CsSrN9 (C2/c), neutral Sr vacancy, 44-atom cell by r2SCAN+D3(BJ) => total spin moment per cell 2 μ_B, largest local magnetic moment (spin contribution) 0.179 μ_B
CdSeTe5Zn5 (P3m1), neutral interstitial copper atom (Cu_{i}), supercell size: 36 atoms by DFT-LDA (remark: doubtful) => total spin moment per cell 0.392 μ_B, largest local magnetic moment (spin contribution) 0.072 μ_B
6H-SZn (P63mc), silicon on the sulfur site (Si_{S}) (site 1 of 3), sublattice concentration 1/24 by DFT-LDA (remark: doubtful: the moment doesn't fit the electron count, so bands are partly filled on this k-mesh) => total spin moment per cell 0.625 μ_B, largest local magnetic moment (spin contribution) 0.319 μ_B
FeSi-type RuSi, selenium on the ruthenium site (Se_{Ru}), sublattice concentration 1/16 by MS1 => total spin moment per cell 2 μ_B, largest local magnetic moment (spin contribution) 0.209 μ_B
ilmenite-type GeMgO3 (R-3), niobium on the germanium site (Nb_{Ge}), sublattice concentration 1/8 by DFT (PBEsol) => total spin moment per cell 0.926 μ_B, largest local magnetic moment (spin contribution) 0.574 μ_B
Ge2LaNbO8 (I-4), strontium on the lanthanum site (Sr_{La}), sublattice concentration 1/4 by DFT (r2SCAN) (remark: doubtful: the moment doesn't fit the electron count, so bands are partly filled on this k-mesh) => total spin moment per cell 0.543 μ_B, largest local magnetic moment (spin contribution) 0.034 μ_B
Al4As6GaIn (Cm), neutral arsenic vacancy defect (Vac_{As}) (site 1 of 6), supercell size: 36 atoms by DFT (PBEsol) (remark: doubtful) => total spin moment per cell 0.443 μ_B, largest local magnetic moment (spin contribution) 0.051 μ_B
BrHIY (P63mc), sulfur on the bromine site (S_{Br}), sublattice concentration 1/8 by SCAN+rVV10 (remark: doubtful: the moment doesn't fit the electron count, so bands are partly filled on this k-mesh) => total spin moment per cell 0.889 μ_B, largest local magnetic moment (spin contribution) 0.174 μ_B
CsH6KSi (F-43m), indium on the silicon site (In_{Si}), sublattice concentration 1/8 by DFT (r2SCAN) => total spin moment per cell 1 μ_B, largest local magnetic moment (spin contribution) 0.118 μ_B
CdP2Si (I-42d), bismuth on the cadmium site (Bi_{Cd}), sublattice concentration 1/10 by PBEsol+D3(BJ) (remark: doubtful: the moment doesn't fit the electron count, so bands are partly filled on this k-mesh) => total spin moment per cell 0.866 μ_B, largest local magnetic moment (spin contribution) 0.202 μ_B
Ba2CdO6Po (Fm-3m), nitrogen on the oxygen site (N_{O}), sublattice concentration 1/24 by DFT (PBEsol) => total spin moment per cell 1.074 μ_B, largest local magnetic moment (spin contribution) 0.712 μ_B
powellite (CaMoO4), hafnium on the calcium site (Hf_{Ca}), sublattice concentration 1/4 by DFT (PBEsol) (remark: doubtful: the moment doesn't fit the electron count, so bands are partly filled on this k-mesh) => total spin moment per cell 1.709 μ_B, largest local magnetic moment (spin contribution) 0.445 μ_B